Computed values

interstitial O in amorphous In-Ga-Zn oxide (In:Ga:Zn = 3:2:1) (at a site where it rests at charge 0 as a peroxide ion, with O bonded to Ga at 1.89 Å, Ga at 2.06 Å, and O bonded to Ga at 2.08 Å, In at 2.15 Å, In at 2.34 Å, Fermi level at the conduction band minimum, against ½O2) was studied in HSE06 (remark: a learned potential made the glass; not checked against measurements, and a related check on crystals missed; a single hole may be bound too weakly; one site in one model), where its formation energy (charge -1) equals 0.45 eV.